Calculated properties

Ag2SrI4 [R3m]
functional: r2SCAN+rVV10
formation energy from the elements: -0.94 eV/atom

Mn₂Ni₆H₅ [No. 166]
functional: DFT-r2SCAN
formation energy from the elements: -0.10 eV/atom

Cu2MgO4 [I41/a]
functional: DFT-r2SCAN
magnetic moment: 0.00 Bohr magnetons per atom

YbPt [No. 63]
functional: DFT-r2SCAN
site magnetic moment (max.): 0.38 μ_B
magnetic polarization J: 0.00 T
magnitude of the spin polarisation of the Fermi-level density of states: 0.0 %
energy change from FM to the most stable non-FM ordering: 0.0 meV per magnetic atom

BeSiO₃ [No. 39]
functional: PBE0
calculated direct band gap: 8.50 eV
mass per unit volume: 2.67 g cm⁻³

USc₂Zr₂Pt₅ [No. 63], treated as non-magnetic
functional: DFT-r2SCAN
formation energy from the elements: -1.09 eV/atom

PbS₃O₆ [No. 5]
functional: DFT-PBE
average volume per atom: 18.9 Å^3/atom

CsKP₃ [No. 69]
functional: LAK
mass per unit volume: 2.79 g cm⁻³
energy relative to the most stable decomposition products: 8 meV/atom